Calculated properties

Task: estimate the optB86b-vdW result for ScAlN2 [I41/amd] (remark: doubtful: it includes the strain energy of another functional's geometry).
Answer: energy relative to the R-3m structure 45.47 meV/atom

Task: estimate the DFT (PBE) result for hexagonal tungsten mononitride [P6_3mc].
Answer: density of states within about 0.2 eV of the Fermi level 0.687 states/eV per atom

Q: What does GFN1-xTB (tight binding) give for Co3NiSi8 [C2/m] (-1% uniaxial strain along [100])?
A: The energy relative to the unstrained cell is 0.594 meV/atom and the uniaxial stress, positive in tension is -1.392 GPa.

Task: estimate the HSE06@PBE result for a 2D sheet of Sb2 Sn1 Te4 (+0.75% in-plane biaxial strain).
Answer: electron affinity 4.25 eV

Task: estimate the PET-OMAD-S (machine-learned potential) result for a 2D sheet of Sn1 Ta1 Te6 Ti1.
Answer: formation energy -0.31 eV per atom

Q: What does r2SCAN meta-GGA give for monoclinic Pt1 Te4 Ti1 [P2/m]?
A: The density of states within about 0.2 eV of the Fermi level is 0.452 states/eV per atom, the spin polarisation near the Fermi level is 39.75 % and the largest spin moment on one atom is 0.250 μB.

Task: estimate the r2SCAN meta-GGA result for monoclinic As2 Fe1 K3 O8 [C2/c].
Answer: largest spin moment on one atom 4.180 μB

Task: estimate the MACE-MPA-0 (machine-learned potential) result for HfV5CN5 [P3m1].
Answer: shear modulus (Hill average) 114.5 GPa, Young's modulus (Hill average) 301.6 GPa, elastic constant C11 405.1 GPa, elastic constant C12 155.0 GPa, elastic constant C13 222.5 GPa and elastic constant C33 497.9 GPa

Q: What does DFT (PBEsol) give for cubic columbium [Im-3m]?
A: The lattice constant a is 3.266 Å, the density is 8.854 g/cm³, the mean distance to the nearest neighbour is 2.829 Å, the shortest distance from Nb to its first shell of neighbours is 2.829 Å and the longest distance from Nb to its first shell of neighbours is 2.829 Å.
Experiment gives it a = 3.301 Å (bcc, 298 K) and a density of 8.57 g/cm³ (cubic, 298 K).

Task: estimate the DFT (PBE) result for orthorhombic Ca2 Co3 Si4 [Ibam].
Answer: magnetic moment 0.00 μB per atom

Q: What does DFT (PBEsol) give for BN [F-43m] (-3% uniaxial strain along [111])?
A: The lowest optical phonon at the zone centre (negative if imaginary) is 1056 cm⁻¹.

Q: What does DFT (PBEsol) give for trigonal Al1 Ga3 N4 [P3m1]?
A: The hole mass (harmonic mean over directions) is 0.542 m_e.

Task: estimate the DFT (PBE) result for a 2D sheet of S4 Ta1 W1 (uniaxially strained in-plane by -0.75%, normal to a shortest lattice vector).
Answer: work function 5.78 eV

Task: estimate the DFT (PBEsol) result for orthorhombic lanthanum orthotantalate [Cmc2_1] (under biaxial strain of +3.6% in the (001) plane, other dimensions fixed).
Answer: energy relative to the unstrained cell 30.61 meV/atom and mean in-plane stress, positive in tension 9.533 GPa

Task: estimate the PBEsol+D3 result for cubic indium mononitride [F-43m].
Answer: bulk modulus 141 GPa
When InN (wurtzite, P63mc) is measured, the bulk modulus is 140 GPa (300 K, adiabatic, derived from measured elastic constants).

Q: What does DFT-LDA give for a 2D sheet of Ge1 Sb2 Se4 (+1.2% in-plane biaxial strain)?
A: The computed band gap is 0.00 eV.